Calculations on zinc-blende GaSb (F-43m) with r2SCAN with spin-orbit coupling yield a band gap by r2SCAN with spin-orbit coupling of 0.30 eV.
Calculations on HfMoAl6 (P4/mmm) with r2SCAN with spin-orbit coupling yield a band gap by r2SCAN with spin-orbit coupling of 0.00 eV.
Calculations on CdIn4Sb4S (R3m) with r2SCAN with spin-orbit coupling yield a band gap by r2SCAN with spin-orbit coupling of 0.00 eV.
Calculations on MgPdTe (F-43m) with r2SCAN with spin-orbit coupling yield a band gap by r2SCAN with spin-orbit coupling of 0.00 eV.
With r2SCAN with spin-orbit coupling, we obtain for In2SnSe (I-42d) a band gap by r2SCAN with spin-orbit coupling of 0.00 eV.
With r2SCAN with spin-orbit coupling, we obtain for Bi8Te3 (R-3m) a band gap by r2SCAN with spin-orbit coupling of 0.00 eV.